Simulation summary

Crystal, Space group, System, Theory, Remark, Result
MgCuSb, P63mc, "(10-10) surface, 11.2 Å film", GGA-PBEsol, doubtful, WF 4.4 eV
tetragonal ordered Sn0.1Ge0.9, #119, "neutral Ge vacancy (V_Ge) (site 5 of 5), 30 atoms per supercell", r²SCAN, -, average outward displacement of the defect's nearest neighbors -0.305 angstrom; max. displacement of host atoms 0.484 angstrom
rhombohedral Bi2ZnK2Cs2, #166, -, GGA-PBEsol, -, formation energy per atom -0.4 eV/atom
rutile tin dioxide, #136, "substitutional Zr impurity at the Sn site (Zr_Sn), 12.5% Zr substitution", HSE, -, a-axis lattice constant 4.770 angstrom; length of lattice vector c 3.197 angstrom; average bond length at the dopant site (6 nearest neighbors) 2.088 angstrom; relative change in mean atomic volume 0.897 %
L12 TiAl3, Pm-3m, "In substituting for Ti, 1 in 8", HSE, -, N(E) within ~0.4 eV of E_F 0.423 states/eV per atom
hexagonal Cu2Ca2AsSb, #187, "neutral interstitial H (H_i), relative to the pure elements, supercell of 24 atoms", r²SCAN, -, E_form 0.3 eV
AgAlSiTe4, I-4, "neutral Te-on-Ag antisite, 35-atom cell", DFT-LDA, -, cell spin magnetic moment 0.988 Bohr magnetons; maximum local spin moment 0.207 Bohr magnetons
monoclinic IrTe5 (010), #12, 6.1 Å thin film, GGA-PBEsol, -, surface formation energy 0.5 J/m²
trigonal Zr3HfSe6Te2, #156, "substitutional Br impurity at the Se site (Br_Se) (site 2 of 6), 1/18 substitution", rVV10, -, energy of substitution -0.2 eV
In2PdLa, -, "slab cut parallel to the (001) plane, ~11 Å thick, outermost In replaced by Sn", rev-vdW-DF2, -, WF 4.2 eV
monoclinic Na6AsPS8, #6, -, GGA-PBEsol, -, formation energy per atom -0.8 eV/atom
tetragonal ordered Sr0.5Ca0.5Bi3, #123, "neutral Ca vacancy (V_Ca), 32 atoms per supercell", r²SCAN, doubtful, N(E) within ~0.4 eV of E_F 0.514 states/eV per atom
LiH2OCl, Pmma, "Br substituting for Cl, 1 in 8", r2SCAN+rVV10, -, energy of substitution 0.4 eV
La2Ir5Ni5, Pmmm, "Pt substituting for Ir (next to 4 Ir and 4 Ni), 1 in 10", GGA-PBEsol, -, N(E) within ~0.4 eV of E_F 0.944 states/eV per atom
monoclinic SnZnNa2SSe3, #8, -, HSE, -, atomic volume 26 Å^3/atom
orthorhombic Cu2SiSSe2 (100), #36, 5.7 Å thin film, MS-PBEl, -, calculated band gap 1.5 eV
tetragonal PtBaSi3, #107, "substitutional Ag impurity at the Pt site (Ag_Pt), 1/5 substitution", r2SCAN+rVV10, -, energy of substitution 2.1 eV
hexagonal YHBrI, #186, -, DFT-LDA, -, m_h* (harmonic average over directions) 0.910 m_0
tetragonal PdTeI, #131, "substitutional Cu impurity at the Pd site (Cu_Pd), 1/8 substitution", OFR2, doubtful: it includes the strain energy of another functional's geometry, energy of substitution 0.9 eV
tetragonal CsHBr2, #140, -, WC, -, effective mass of electrons 0.33 m_0
hexagonal Ni6PdMn, #187, -, r²SCAN, -, atomic volume 12 Å^3/atom
orthorhombic ordered Si0.5Sn0.5 (001), #69, "H-passivated thin film, t = 21.9 Å", GGA-PBEsol, -, WF 4.1 eV
UFeSi, Pnma, "(010) surface, 5.8 Å film", MACE-MPA-0 (machine-learned potential), -, surface formation energy 1.8 J/m²
tetragonal Bi2Ba, #141, -, MACE-MPA-0 (machine-learned potential), -, C44 7.44 GPa; Voigt-Reuss-Hill Poisson ratio ν_VRH 0.430; isotropic aggregate V_P 2.212 km s⁻¹; polycrystalline shear wave velocity 0.773 km s⁻¹; Debye temperature (elastic) 78.22 K
tetragonal ditantalum silicide, #140, "substitutional Hf impurity at the Ta site (Hf_Ta), 1/16 substitution", r²SCAN, -, a-axis lattice constant 6.185 angstrom; length of lattice vector c 5.063 angstrom; average bond length at the dopant site (15 nearest neighbors) 3.034 angstrom; relative change in mean atomic volume 0.802 %
HgTeCl, -, "neutral Cl vacancy (V_Cl) in a sheet, 36 atoms per supercell", HSE, doubtful, WF 4.0 eV
BaPd2Sb2, P4/nmm, "As substituting for Sb (4-fold site), 1 in 12", GGA-PBEsol, doubtful: it relaxed to a cell whose proportions differ from the given one's by over 8%, N(E) within ~0.4 eV of E_F 0.512 states/eV per atom
monoclinic Zn3Si2GeP6, #5, -, r²SCAN, -, compression modulus 91 GPa
monoclinic TiGeTe6, #12, "two-dimensional crystal, 2-layer", HSE06+D3(BJ), -, calculated band gap 0.7 eV
monoclinic AlIn3Sc4N8, #6, "neutral N self-interstitial (N_i), 32 atoms per supercell", r²SCAN, -, max. displacement of host atoms 0.438 angstrom
cubic Nb4SbSe8 (001), #216, 10.6 Å thin film, r²SCAN, -, surface formation energy 0.3 J/m²
rhombohedral WV4 (11-20), #166, 8.5 Å thin film, r²SCAN, -, WF 4.9 eV